a-Ga-Zn-O (cation ratio Ga:Zn = 1:1), O atom (bonded to 2 Ga and 1 Zn; 2.73 Å from the defect) (the higher in shift of 2 such) at an O vacancy holding two H (charge 0; as two H on metals; the missing O was bonded to 2 Ga and 2 Zn; nearest metals Ga at 1.9 Å, Zn at 2.3 Å, Zn at 2.7 Å, Zn at 3.0 Å and Ga at 3.0 Å) by r²SCAN (remark: not checked against measurements; a learned potential made the glass; with the core hole its sign may differ) -> O 1s binding energy shift in the initial-state approximation, relative to the O mean in the pristine film 0.26 eV, ΔEB(O 1s, initial state) with respect to the same site in the defect-free cell 0.31 eV
an O vacancy near the interface of SiO2 on GaN(1-100), 5.4 Å into the amorphous SiO2 from interface 2, at a site bonded to 2 Si, Fermi level at the VBM of GaN, against O2 molecules by r²SCAN (remark: one site in one model; not checked against measurements) -> formation energy of the defect with charge q = +2 5.34 eV, formation energy of the defect with charge q = +1 5.77 eV, formation energy of the defect with charge q = 0 5.56 eV
CN adsorbed on the Al/Co-terminated CoAl(110) surface by optB88-vdW//rev-vdW-DF2 (remark: the same calculation in rev-vdW-DF2 missed its lab check) -> ΔE_form with CH4, NH3 and H2 gases as the energy reference 1.58 eV
the gas-phase dissociative electron attachment e⁻ + OiPr → MeCHO + CH3⁻, parent molecule: isopropoxyl radical by r²SCAN-D4//ωB97X-D3(BJ) (remark: not checked against measurements) -> Eth (thermochemical, 0 K) 0.40 eV
Na-atom interstitial in amorphous SiCN:H film material with hydrogen concentration of 39 at.%, Fermi level at mid-gap by DD-PBE0 on r²SCAN geometries (remark: not checked against measurements; the glass is a bond-switching model) -> stable charge state q 1 e
Al (space group #225), arsenic replacing aluminum at the intrinsic stacking fault on the (111) plane by r²SCAN (VASP) (remark: this method missed its lab check) -> Δγ per 1% of sites (dilute random solution estimate) -6.6 mJ/m²
gas-phase dissociation SnH2(NCMe)⁺ → SnH(NCMe) + H⁺, NCMe: acetonitrile by ωB97M-V//ωB97X-D3(BJ) (remark: not checked against measurements) -> D(0 K) 9.16 eV
CF2 adsorbate on a dried a-SiO2 slab with strained, exposed Si and 1.4 free OH groups/nm², coverage 0.69 per nm², reacted: its C on 1 O and 1 Si, inserted into a surface bond, and in the surface 1 Si-O bond opened by r²SCAN+rVV10 (remark: this method missed its lab check; one small patch, and a learned potential made the glass; the surface is metastable, as it has a lower form; other products may be lower) -> E_ads for reactive adsorption from the gas phase (negative if exothermic) -2.82 eV
dissociative electron ionisation of an isolated SeBr(NH2) molecule into Se(NH2)⁺, atomic bromine and 2 outgoing electrons by CCSD(T)//ωB97X-D3(BJ) (remark: not checked against measurements) -> Eth (thermochemical, 0 K) 10.55 eV
amorphous mixed oxide of indium, gallium and zinc in the atomic proportions 4:2:3, O atom (bonded to 1 In, 1 Ga and 1 Zn; 2.06 Å from the defect) at interstitial H (charge +1; as a hydroxyl; nearest metals Zn at 2.3 Å, Zn at 2.4 Å, Zn at 2.4 Å, In at 2.5 Å and Ga at 3.0 Å) by r²SCAN (remark: not checked against measurements; a learned potential made the glass; without the cell's charged background, about 0.2 eV higher per unit of positive charge; with the core hole its sign may differ) -> O 1s binding energy shift in the initial-state approximation, relative to the O mean in the pristine film 0.26 eV, ΔEB(O 1s, initial state) with respect to the same site in the defect-free cell 0.15 eV
O/Cu(110) with 22.3 O atoms nm⁻² adsorbed on the originally clean surface, reaction O(g) → O(surface), 0.72 nm² cell by r²SCAN+rVV10 (remark: this method missed its lab check; a rebuilt layer, which a real surface needn't reach; r2SCAN+rVV10's magnetism here may be an artefact) -> coverage-averaged reaction energy, 0 → this coverage -4.43 eV
SnO2:Sb (P42/mnm, 3.12% of Sn sites, [Sb] = 8.6×10²⁰ cm⁻³), periodic array of neutral dopants, at the undoped r2SCAN lattice, no spin-orbit coupling by LAK on r²SCAN geometries (remark: not checked against measurements) -> relative band velocity at EF (doped/undoped, with the dopant-array band-folding correction) 1, Bloch character of the unfolded band at the Fermi energy 94 %, site-projected band weight on Sb (Fermi surface) 6.4 %, replaced-atom character of the undoped band at the Fermi surface 1.8 %
H-occupied O vacancy in amorphous In-Ga oxide with In:Ga = 1:1, mean over sites by HSE06 (relaxed in HSE06) (remark: a learned potential made the glass; not checked against measurements; the RPA puts such levels lower in energy; some of its traps are shallow in r2SCAN, and may ionise in a larger cell) -> Ec − ε(+/-) -0.69 eV, thermodynamic transition level ε(+1/-1) measured downwards from the CBM, after any downhill hop in each charge state -0.81 eV
Si(100)-(2×1) with two Cl atoms per dimer, one at each end, C atom (in C8H24N4Zr; bonded to 3 H and N; one of 8 alike) of reacted Zr(NMe2)4 (split into C6H18ClN3Zr (with Cl from the slab, with no bond to the surface) and C2H6N (on Si)), coverage 0.85 per nm² by PBEsol ΔSCF on r²SCAN+rVV10 geometries (remark: not checked against measurements; other products may be lower) -> ΔBE(C 1s) relative to C bound to 3 H and N in Zr(NMe2)4(g) 0.18 eV
CHClBr + I⁻ channel of DEA to gaseous CHClBrI by PBE0-D3(BJ)//ωB97X-D3(BJ) (remark: not checked against measurements) -> Eth (thermochemical, 0 K) -1.14 eV
CH3CH* dissociation into CH3* and CH* on the Al-terminated θ-CuAl2(001) surface by r²SCAN+rVV10//rev-vdW-DF2 (remark: not checked against measurements) -> energy change of the surface reaction, each species adsorbed on its own -0.02 eV
NiAl (space group Pm-3m), interstitial Al, Al-Al dumbbell on Al's site, oriented about ⟨01-1⟩ by RPBE + dilute-defect thermodynamics (remark: not checked against measurements) -> effective formation energy at 300 °C in the stoichiometric crystal 5.22 eV, effective defect formation energy E_f,eff from the local Arrhenius slope of concentration at 300 °C, off-stoichiometric with 0.2 at.% excess Al 4.61 eV, effective defect formation energy E_f,eff from the local Arrhenius slope of concentration at 300 °C, off-stoichiometric with 0.2 at.% excess Ni 5.53 eV
fluorinated bixbyite In2O3(111), with 3.4 F per nm², reaction In* + 3 F* + 2 Ga(NMe2)3(g) → In vacancy + InF(NMe2)2(g) + 2 GaF(NMe2)2(g) at a top In atom (originally bonded to 3 O and 3 F), 1.78 nm² cell by RPBE//r²SCAN+rVV10 (remark: r2SCAN+rVV10 missed its lab check on which materials etch) -> ΔE_rxn per atom removed (overall reaction) 3.19 eV
amorphous Ga2O3, O atom (bonded to 3 Ga; 2.35 Å from the defect) at interstitial H (charge -1; as H on metal; nearest metals Ga at 1.7 Å, Ga at 1.8 Å, Ga at 2.6 Å, Ga at 3.2 Å and Ga at 3.4 Å) by r²SCAN (remark: such values missed their lab check; a learned potential made the glass; usually not the lowest form at this charge) -> oxygen-17 quadrupolar coupling C_Q 5.59 MHz, quadrupole asymmetry parameter η 0.63
a-Al2O3 (7.2 OH/nm²), reaction GaCl3 → GaCl2* + Cl*, 1.11 nm² cell by r²SCAN+rVV10 (remark: not checked against measurements; one patch of a glass that a learned potential made; other bonds change too; the slab has a lower form) -> reaction energy to the adsorbed products, relative to the separated reactants -1.90 eV
anatase TiO2 (space group #141), point defect Cu_{Ti}, charge -2, spin 1/2, about C2v symmetry, nucleus: Ti with 6 O at 1.85 to 2.01 Å, 3.72 Å from the atom with the most spin, mean of 2 alike by HSE (remark: hardly checked against measurements for such a metal) -> ⁴⁷Ti principal hyperfine coupling constant (smallest in magnitude) -0.23 MHz, principal value of A(⁴⁷Ti) with the second-largest magnitude -0.61 MHz, principal titanium-47 hyperfine parameter of greatest magnitude -1.29 MHz, core spin-polarisation contribution to the ⁴⁷Ti Fermi contact term 0.52 MHz
H2S adsorbed on GaAs(110), with one OH on each top Ga and one H on each top As, coverage 0.74 per nm², intact by rev-vdW-DF2//r²SCAN+rVV10 (remark: not checked against measurements; the surface is metastable, as it has a lower form; at best metastable, as a reacted form is lower in r2SCAN+rVV10) -> adsorption energy E_ads (negative = exothermic) -0.42 eV
amorphous mixed oxide of indium, gallium and zinc in the atomic proportions 3:1:2, O atom (neighbours Ga at 1.86 Å (which has 4 O), Zn at 1.87 Å (4 O), In at 2.16 Å (5 O); 3.18 Å from the defect) at an O vacancy (charge +1; the missing O was bonded to 1 In and 2 Zn; nearest metals In at 2.0 Å, Zn at 2.1 Å, Zn at 2.2 Å, In at 3.3 Å and Ga at 3.5 Å) by LAK on r²SCAN geometries (remark: a learned potential made the glass; this form is never the stable one in HSE06) -> spin-up minus spin-down s-electron count in the atomic PAW sphere 0.005 electrons, p-orbital spin population in the atom's PAW sphere 0.075 electrons
wurtzite AlN (space group #186), point defect C_{N}, in its lowest form at each charge by DD-r²SCAN (remark: not checked against measurements) -> defect relaxation volume in charge state -1 at EF = E_VBM 4.4 Å3, relaxation volume at charge -1, Fermi level at the bottom of the conduction band -2.6 Å3, biaxial strain coefficient of the formation energy ((001) plane, tensile strain positive) in charge state -1, Fermi energy at the valence-band maximum -207 meV/%, strain coefficient of the formation energy for uniaxial stress along [100], tension positive, charge state q = -1, EF = VBM -74 meV/%